According to r2SCAN+rVV10, lanthanum and niobium co-doped tetragonal-phase HfO2 (P42/nmc), at 3.12% and 3.12% of cation sites, respectively (relaxed lattice parameters and positions (zero stress), one Hf30LaNbO64 SQS, no configurational averaging) (remark: the tetragonal cell is distorted, and is tetragonal only on average) has a mean Bader charge on La atoms of 2.15 e, a mean Bader charge on Hf atoms of 2.73 e, a mean Bader charge on Nb atoms of 2.84 e and a mean Bader charge on O atoms of -1.36 e. At the r2SCAN+rVV10 level, tetragonal (P42/nmc) HfO2 with La on 6.25% of the cation sites, Y on 6.25% of the cation sites and compensating vacancies on 3.12% of the O sites (stress-free, one quasi-random Hf28La2Y2O62 cell) (remark: the tetragonal cell is distorted, and is tetragonal only on average) shows a mean Bader charge on La atoms of 2.15 e, a mean Bader charge on Hf atoms of 2.73 e, a mean Bader charge on Y atoms of 2.26 e and a mean Bader charge on O atoms of -1.37 e. At the r2SCAN+rVV10 level, vacancy-compensated La-doped Pca2₁ HfO2, La on 6.25% of cation sites and vacancies on 1.56% of O sites (relaxed lattice parameters and positions (zero stress), one Hf30La2O63 SQS, no configurational averaging) shows a mean Bader charge on La atoms of 2.14 e, a mean Bader charge on Hf atoms of 2.72 e and a mean Bader charge on O atoms of -1.37 e. At the r2SCAN+rVV10 level, vacancy-compensated La-doped Pca2₁ Hf0.5Zr0.5O2, La on 6.25% of cation sites and vacancies on 1.56% of O sites ((111) film, ε_xx = ε_yy = -3%, single SQS cell (Hf15Zr15La2O63)) shows a mean Bader charge on La atoms of 2.14 e, a mean Bader charge on Hf atoms of 2.72 e, a mean Bader charge on Zr atoms of 2.67 e and a mean Bader charge on O atoms of -1.35 e.